When the band of the twist of CH2 bonded to C and Si (mixed with the rock of CH3 bonded to C; the lower in wavenumber of 2 such; one mode per cell) at the reacting site after the step O-H* + Si(nPr)(OMe)3 → O-Si(nPr)(OMe)2* + MeOH on OH-terminated α-cristobalite SiO₂(101) with 4.9 single Si-OH groups per nm² (1.6 nm² cell) is calculated with PBEsol (remark: not checked against measurements; the product may have lower forms), the surface-normal component of the infrared intensity per cell is 2.0 km/mol.